First-principles data

r2SCAN+rVV10 run on ZnNaB2O4F (P2_1, No. 4) finished: volume = 11 Å³/atom
r2SCAN+rVV10 run on Na2SnSe3 (C2/m) finished: volume = 24 Å³/atom
r2SCAN+rVV10 run on ThVB4 (Cmmm) finished: volume = 11 Å³/atom
r2SCAN+U run on ZnMnO2 (Cm) finished: energy of formation = -1.8 eV/atom
r2SCAN+rVV10 run on Na2MgSe2 (P21/c) finished: calculated least direct gap = 2.79 eV
r2SCAN+U+rVV10 run on FeLiK2Cl6 (P2_1/c, No. 14) finished: density = 2.54 g/cm³
DFT (PBE) run on monoclinic V6C5 (C2/m, No. 12) finished: density = 5.65 g/cm³, energy above competing phases = -23 meV/atom, cohesive energy = 7.08 eV/atom, states at Fermi level = 0.57 per eV per atom
hybrid DFT (HSE06) run on CeBa3S7 (Imm2, No. 44) finished: calculated band gap = 2.1 eV
DFT (r2SCAN) run on KMgGeS3 (Cm) finished: density = 2.70 g/cm³, energy above competing phases = 30 meV/atom, cohesive energy = 3.68 eV/atom
DFT (r2SCAN) run on RhYAs (P-62m, No. 189) finished: energy of formation = -1.2 eV/atom
PBE+U run on Fe2LiOF5 (Cm, No. 8) finished: density = 3.38 g/cm³
DFT (r2SCAN) run on BaMnAsF (P4/nmm) finished: net moment = 0.0 μB/atom
DFT (r2SCAN) run on Pt2Ir3B3 (P3m1, No. 156) finished: energy of formation = -0.2 eV/atom
PBEsol+DMFT at 600 K run on TaFeSr2O6 (P2_1/c, No. 14) finished: magnetic ions' share of the states at the poorer edge of that gap = 8 %
DFT (r2SCAN) run on NiCrO5P (Pnma, No. 62) finished: volume = 10 Å³/atom
hybrid DFT (HSE06) run on Pb2CsBrF4 (P-3m1, No. 164) finished: net moment = 0.0 μB/atom
DFT (r2SCAN) run on CrBiSr3O3 (P6_3/m, No. 176) finished: net moment = 0.0 μB/atom
DFT (r2SCAN) run on ReMoC (P6_3mc, No. 186) finished: net moment = 0.0 μB/atom
DFT (r2SCAN) run on caesium beryllium phosphate (CsBePO4) (F-43m, No. 216) finished: density = 3.94 g/cm³, energy above competing phases = 76 meV/atom, cohesive energy = 5.37 eV/atom
DFT (PBE) run on Sc6FeSb2 (P-62m) finished: bulk modulus = 75 GPa
r2SCAN+U, with Eu²⁺ and U = 5 eV run on EuO (Fm-3m) finished: position of the lowest empty 4f level by r2SCAN+U = 12.5 eV, position of the highest filled 4f level by r2SCAN+U = 2.3 eV
DFT (PBE) run on tetragonal yttrium orthoniobate (I4_1/a, No. 88) finished: density = 5.37 g/cm³, energy above competing phases = -87 meV/atom, cohesive energy = 7.11 eV/atom; vs measured: density = 5.7 g/cm³ (fergusonite, tetragonal, natural mineral)
DFT (r2SCAN) run on K4VSb3O12 (R-3m) finished: net moment = 0.0 μB/atom
r2SCAN+rVV10 run on NbI4Cl (I4, No. 79) finished: density = 4.59 g/cm³, cohesive energy = 3.00 eV/atom
hybrid DFT (HSE06) run on HfLaF7 (P2_1/m, No. 11) finished: calculated band gap = 9.2 eV
DFT (r2SCAN) run on Cs2KRhF6 (Fm-3m) finished: electronic permittivity by r2SCAN = 2.42
r2SCAN+rVV10 run on Li2SiTeO6 (C222_1, No. 20) finished: calculated least direct gap = 4.21 eV
r2SCAN+rVV10 run on potassium hexafluoroprotactinate(V) (KPaF6) (Cmme, No. 67) finished: net moment = 0.0 μB/atom
DFT (r2SCAN) run on BiLuF6 (Pmn2_1, No. 31) finished: electronic permittivity by r2SCAN = 2.95
hybrid DFT (HSE06) run on CdNaP (P6_3/mmc, No. 194) finished: calculated least direct gap = 0.98 eV, density = 4.03 g/cm³, energy above competing phases = 57 meV/atom
DFT (r2SCAN) run on NaLu3MnF12 (P3) finished: energy of formation = -4.0 eV/atom
DFT (r2SCAN) run on Mn4CuSn2Sb2 (P-6m2) finished: energy of formation = -0.1 eV/atom